Calculations on TaCl5 adsorbed on a full inhibitor layer of (dimethylamino)trimethylsilane (bound by SiMe3(NMe2) → SiC5H14N* + ½ H2; 2.0 per nm²) on bare W(110) (1.48 nm² cell) with r2SCAN+rVV10 (remark: it binds more strongly between the inhibitors) yield a shortest chlorine–tungsten distance, from the molecule to the surface of 2.57 Å, a precursor Ta height relative to the top of the undisturbed layer (highest heavy atom) of 0.0 Å and a net Bader charge of the adsorbed molecule of -0.87 e.